{"compound": "LaInAl", "space_group": "Pnma", "method": "r2SCAN", "mean Bader basin volume V_Bader of La [Å3]": 25.4, "mean Bader basin volume V_Bader of In [Å3]": 30.8, "mean Bader basin volume V_Bader of Al [Å3]": 22.3}
{"compound": "LaYGeCl2", "space_group": "P3m1", "method": "r2SCAN+rVV10", "number of 4s electrons per germanium atom in filled states": 1.4, "VBM-referenced center of mass of the occupied Ge 4s partial DOS [eV]": -7.34, "number of 4p electrons per germanium atom in filled states": 3.3, "VBM-referenced center of mass of the occupied Ge 4p partial DOS [eV]": -0.97, "number of 3p electrons per chlorine atom in filled states": 5.4, "VBM-referenced center of mass of the occupied Cl 3p partial DOS [eV]": -4.92}